1. Ta2GaB (space group R3m): PET-OMAD-S (machine-learned potential) lowest Γ-point phonon frequency excluding acoustic modes (imaginary reported as negative) 107.5 cm^-1
2. Sr2PbSnO6 (space group No. 14), at p = 4 GPa: MACE-MPA-0 (machine-learned potential) (remark: without LO-TO splitting) highest-frequency Γ mode without LO–TO splitting 666 cm^-1
3. Ga4P3As (space group No. 156), -1% equibiaxial strain in (11-20): GFN1-xTB (tight binding) cell volume per atom 22.6 Å^3/atom
4. BaSr2CaS4 (space group No. 10): r2SCAN+D3(BJ)-ATM εs 12.3
5. LiCaN (space group No. 131): PBEsol lowest Γ-point phonon frequency excluding acoustic modes (imaginary reported as negative) 180.9 cm^-1, mean κ_lat (T = 300 K) 10.22 W/m·K, lattice contribution to the thermal conductivity normal to the c axis at 300 K 11.32 W/m·K, κL,c(300 K) 8.027 W/m·K, direction-averaged lattice contribution to the thermal conductivity at 300 K with every element isotopically pure 10.54 W/m·K
6. MgCdO2 (space group No. 160), (0001) biaxial strain, ε∥ = +3.6%, ε⊥ = 0: rVV10 strain energy 23.17 meV/atom, mean biaxial stress (tension positive) 6.769 GPa
7. HfNb2 (space group No. 63): PET-MAD-S 1.6 (machine-learned potential) lowest Γ-point phonon frequency excluding acoustic modes (imaginary reported as negative) 62.30 cm^-1
8. FrNiH (space group No. 63): HSE06 formation enthalpy 0.07 eV/atom